Simulation summary

CuZnAuSiTe4 (space group I-4); r²SCAN; B0 56 GPa